Task: estimate the HSE06 result for SrFeOsO6 (space group P312) (remark: doubtful: it includes the strain energy of another functional's geometry).
Answer: enthalpy of mixing ΔH_mix from the P-31m end members SrOs2O6 and SrFe2O6 -106.3 meV atom⁻¹